Simulation summary

bare amorphous Al2O3, surface Al atom (bonded to 3 O, and to Cl of the adsorbate; 0.2 Å below the adsorbate-free surface's top heavy atom) beside intact adsorbed HfCl4, coverage 0.90 per nm² by r2SCAN on r2SCAN+rVV10 geometries (remark: one small patch, and a learned potential made the glass; at best metastable, as a reacted form is lower) -> Bader charge on Al in the ground state 2.46 e, Bader atomic charge q(Al) in the core-hole final state, hole charge counted 2.87 e